AgAuTe [Cmcm] by PBEsol -> computed band gap E_g 0.00 eV
In2AlAs2Sb [Imm2], (010) surface, 8.6-Å-thick slab by PBE -> computed band gap E_g 0.82 eV
TiSnGe4Si2O16 [Pmm2] by r2SCAN -> computed band gap E_g 2.20 eV
ordered Ge0.25Si0.75 [Cmcm], (001) surface, hydrogen-terminated film, 7.8 Å thick by HSE06 -> computed band gap E_g 1.91 eV